Computed values

We ran PBE0-D3(BJ)//ωB97X-D3(BJ) on the formation of the B(NCO)2⁺/NCO⁻ ion pair in electron collisions with free B(NCO)3 molecules (remark: not checked against measurements) and found that its thermochemical threshold energy at 0 K is 8.84 eV.